Calculated properties

When orthorhombic barium indium phosphide (Ba₃InP₃) (No. 64) is calculated with r²SCAN+rVV10, the shortest In–P bond length is 2.58 Å and the shortest Ba–P bond length is 3.21 Å. When CuMg(SeO3)2 (C2/m) is calculated with r²SCAN+U, the Vzz at the Cu nucleus is -8.14 ×10²¹ V/m², the Cu-site field-gradient asymmetry parameter is 0.03, the Cu quadrupolar coupling magnitude is 43.3 MHz, the highest-frequency Cu NQR line is 21.6 MHz, the Vzz at the Mg nucleus is -1.48 ×10²¹ V/m² and the Mg-site field-gradient asymmetry parameter is 0.67. We ran r²SCAN on tetragonal Ca₅In₄Sn intermetallic (No. 123) and found that its ΔHf is -0.59 eV/atom. When AgZnPdF6 (C2/c) is calculated with r²SCAN, the average Ag Bader charge is 0.93 e, the average Zn Bader charge is 1.51 e, the average Pd Bader charge is 1.55 e and the average F Bader charge is -0.66 e.